Calculated properties

1. gas-phase reaction SiH2I2 → SiHI2 + H: r2SCAN-D4//PBE0-D3(BJ) (remark: not checked against measurements) reaction enthalpy at 298 K 341.9 kJ/mol
2. Si, interstitial zirconium, charge +2, spin 1, about C3v symmetry, nucleus: Zr with 10 Si at 2.52 to 2.85 Å, part of the defect and with the most spin: r2SCAN on HSE06 geometries (remark: not checked against measurements) quadrupole coupling eQVzz/h of ⁹¹Zr -8.27 MHz
3. organosilicate glass (SiCOH) with one methyl group to each Si (modelled as Si22C22O33H66), one He atom, at one cell's lowest site, centred 2.4 Å from the nearest atom of the undisturbed glass, closest contact He to H 2.50 Å, at rest: r2SCAN+rVV10 (remark: the glass is a bond-switching model) harmonic wavenumber of the guest with the glass held still (highest mode) 110 cm-1, harmonic wavenumber of the guest with the glass held still (2nd highest mode) 90 cm-1
4. gas-phase reaction MoCp2H2 + NH3 → MoCpH2(NH2) + CpH: ωB97M-V//PBE0-D3(BJ) (remark: not checked against measurements; the barrier from the reactants' complex may be much higher) activation enthalpy at 298 K (one step, from separated reactants) 223.3 kJ/mol, Gibbs energy of activation at 298 K and 1 bar (one step, from separated reactants) 268 kJ/mol, Gibbs energy of activation at 500 K and 1 bar (one step, from separated reactants) 299 kJ/mol, Gibbs energy of activation at 700 K and 1 bar (one step, from separated reactants) 329 kJ/mol
5. a-InGaZnO (In:Ga:Zn = 4:1:1), O atom (bonded to 3 In and 1 Zn; 3.43 Å from the defect) at interstitial H (charge +1; as a hydroxyl; nearest metals In at 2.5 Å, In at 2.6 Å, In at 2.8 Å, Ga at 3.1 Å and In at 3.1 Å): DFT (r2SCAN) (remark: such values missed their lab check; a learned potential made the glass) quadrupole coupling C_Q of ¹⁷O -3.15 MHz, field-gradient asymmetry η 0.67
6. α-cristobalite SiO2(101) with 4.9 single silanols per nm², reaction Mg-O-H* + HfCl4 → Mg-O-HfCl3* + HCl (next cycle's ligand exchange; following O-H* + MgCp2 → O-Mg(C5H5)* + CpH and then O-Mg(C5H5)* + H2O → O-Mg(OH)* + CpH; the grafted Mg is bonded to two O and one OH of the surface), 1.63 nm² cell: r2SCAN+rVV10 (remark: other bonds change too; the reference surface relaxed to a lower form) H-Cl distance at the transition state (a bond that the reaction forms) 1.31 Å, Hf-O distance at the transition state (a bond that the reaction forms) 1.85 Å, O-H distance at the transition state (a bond that the reaction breaks) 1.81 Å, Hf-Cl distance at the transition state (a bond that the reaction breaks) 3.49 Å, lower bound on the transition state's imaginary frequency 28 cm-1
7. AlN, tin dopant on an aluminum site, -1 charge state, 1 × 10²⁰ defects per cm³, excluding scattering by free carriers, isotropic average: r2SCAN + T-matrix and Boltzmann transport (remark: this method missed its lab check on dopants that give free carriers) lattice thermal conductivity at 300 K (with only the defect's mass change) 142 W/(m K)
8. formation of CoH(CH₂CHCH₂)(OH)(CO)₂ from Co(CH₂CHCH₂)(CO)₂ and H₂O by gas-phase oxidative addition: CCSD(T)//ωB97X-D3(BJ) (remark: the same calculation in ωB97M-V missed its lab check on activation energies; a large T1 diagnostic; its basis overbinds saddles with such heavy atoms, so the barrier is probably too low) activation enthalpy at 298 K (from separated reactants, singlet path) 131.3 kJ/mol
9. isolated neutral O–Ru diatomic system, zero of energy at infinitely separated atoms, lowest electronic state obtained: scalar-relativistic Hartree-Fock (remark: not checked against measurements) interaction energy (0.15 Å apart) 11505.3 eV, interaction energy (0.2 Å apart) 6740.7 eV, interaction energy (0.25 Å apart) 4211.7 eV, interaction energy (0.3 Å apart) 2744.1 eV, interaction energy (0.35 Å apart) 1864.1 eV, interaction energy (0.4 Å apart) 1316.8 eV
10. regular Al-O bond near the interface of Al2O3 on Ga-terminated GaAs(001), 1.2 Å into the amorphous Al2O3 from interface 1, the upper cation-terminated (001) face of GaAs against Al2O3, total charge 0, reaction: Al-O + HF → Al-F + H-O: r2SCAN + transition-state theory with a kT/h prefactor (remark: one path at one site in one model; the bonds that change differ from those named; may include a change elsewhere in the stack; not checked against measurements) log10 of the zero-point-corrected reverse rate per second (at 125 °C) -6.4, log10 of the zero-point-corrected reverse rate per second (at 400 °C) 1.7
11. gas-phase reaction HfCl3 → HfCl2 + Cl: ωB97M(2)//PBE0-D3(BJ) (remark: not checked against measurements) reaction enthalpy at 298 K 498.9 kJ/mol
12. diffusion of the interstitial H in bulk CsCl-type IrAl: DFT (r2SCAN) (remark: not checked against measurements) migration barrier 0.56 eV
13. freestanding (110)-oriented tetragonal HfO₂ (P42/nmc) thin film with a thickness of 6 cation layers, indexed with a = 3.6 Å, b = 3.6 Å, c = 5.2 Å, coverage of 1 HF per 26 Å² on each surface: HSE06 on r2SCAN+rVV10 geometries (remark: not checked against measurements; it may have no barrier to the lower form; the bare film was held to its symmetry; sensitive to the arrangement of H; only metastable) change in ionisation energy from the bare film (from the bulk band edge, mean of both faces) -0.08 eV
14. solution-phase reaction HF + [GeF₂(OH)₄]²⁻ → H₂O + [GeF₃(OH)₃]²⁻ (solvent: water): LC-ωPBE-D3(BJ)/SMD//B3LYP-D4 with no outer waters (remark: not checked against measurements, and ωB97M-V/SMD's mean absolute error on binding constants is 8.1 log units) log10 of the equilibrium constant at 25 °C 10.9
15. isolated neutral Nb–Te diatomic system, energetically lowest electronic state obtained: scalar-relativistic r2SCAN highest occupied orbital energy (0.35 Å apart) -4.99 eV, highest occupied orbital energy (0.4 Å apart) -3.82 eV, highest occupied orbital energy (0.45 Å apart) -3.85 eV, highest occupied orbital energy (0.5 Å apart) -4.74 eV, highest occupied orbital energy (0.6 Å apart) -3.49 eV, highest occupied orbital energy (0.7 Å apart) -3.55 eV
16. YCu₄Al₈ (space group I4/mmm, no. 139), at the r2SCAN equilibrium geometry: r2SCAN + Boltzmann transport with a constant relaxation time (remark: this method missed its lab check on Hall coefficients for a constant mean free path; a component's sign depends on the scattering that is assumed) ordinary weak-field Hall coefficient at 295 K (negative if electron-like) (field along a) 4.62 ×10⁻¹⁰ m³/C, ordinary weak-field Hall coefficient at 295 K (negative if electron-like) (field along c) 1.65 ×10⁻¹⁰ m³/C, ordinary weak-field Hall coefficient at 295 K (negative if electron-like) (averaged over directions) 3.63 ×10⁻¹⁰ m³/C
17. Cu₂Al₃ (space group P-3m1, no. 164), Al-rich by 0.2 at.%: PBEsol + dilute-defect thermodynamics (remark: the same calculation in r2SCAN missed its lab check on diffusion in compounds) effective activation energy at 300 °C of diffusion by the Al vacancy, formation plus migration (along c) 1.20 eV, effective activation energy at 300 °C of diffusion by the Al interstitial, formation plus migration (along c) 1.91 eV
18. amorphous In-Zn oxide (In:Zn = 1:5), O atom (bonded to 5 Zn at 1.90 to 2.29 Å), defect-free, quenched sample 2: HSE06 on r2SCAN geometries (remark: such values missed their lab check; a learned potential made the glass) quadrupole coupling C_Q of ¹⁷O 1.39 MHz
19. isolated neutral He–Cu diatomic system, for the lowest-energy unrestricted determinant found: scalar-relativistic r2SCAN expectation value of S² (0.05 Å apart) 0.76, expectation value of S² (0.07 Å apart) 0.76, expectation value of S² (0.1 Å apart) 0.76, expectation value of S² (0.125 Å apart) 0.76, expectation value of S² (0.15 Å apart) 0.76, expectation value of S² (0.2 Å apart) 0.76
20. zinc-blende AlAs (space group F-43m), interstitial H, charge -1, no free-carrier scattering, 1e20 defects/cm³, 300 K, relaxation-time approximation: HSE06 (partly with r2SCAN force constants) + T-matrix and Boltzmann transport (remark: the same calculation in r2SCAN missed its lab check on dopants that give free carriers; the defect's scattering is probably a little low) phonon frequency (below which 50% of the heat is carried) 1.6 THz, phonon mean free path (below which 50% of the heat is carried) 410 nm
21. an O vacancy near the interface of amorphous Al2O3 on amorphous InGaZnO4, 2.0 Å into the amorphous Al2O3 from interface 1: DFT (r2SCAN) (remark: one site in one model; one charge is only metastable; the same calculation in HSE06 missed its lab check) transition level above valence band of amorphous InGaZnO4 (+1/0) 1.56 eV
22. a-InGaZnO (In:Ga:Zn = 2:1:1), In atom (bonded to 5 O at 2.06 to 2.35 Å), pristine structure from quench run 4: LAK on r2SCAN geometries (remark: such values missed their lab check, which had only other elements; a learned potential made the glass) quadrupole coupling C_Q of ¹¹⁵In -283 MHz
23. an isolated pair of neutral Ne and Ti atoms, lowest electronic state found, relative to the separate atoms: scalar-relativistic MP2 (remark: not checked against measurements) interaction energy (0.4 Å apart) 984.2 eV, interaction energy (0.45 Å apart) 713.3 eV, interaction energy (0.5 Å apart) 515.4 eV, interaction energy (0.6 Å apart) 281.1 eV, interaction energy (0.7 Å apart) 165.3 eV, interaction energy (0.8 Å apart) 104.4 eV
24. amorphous Al2O3 with 7.2 F per nm², etch step *AlF2 + HCl(g) → *AlF2-Cl + H (on 1 O) (HCl splitting its H-Cl bond), at a site with one Al that starts bonded to F at 1.65, F at 1.72, O at 1.79 and O at 1.82 Å, 1.11 nm² cell: RPBE//r2SCAN+rVV10 (remark: not checked against measurements; one patch of a glass that a learned potential made; one site of one small amorphous model; the surface is metastable, as it has a lower form) activation barrier (from the adsorbed state) 1.08 eV, transition-state energy (relative to the separated reactants) 0.81 eV, reverse barrier 0.26 eV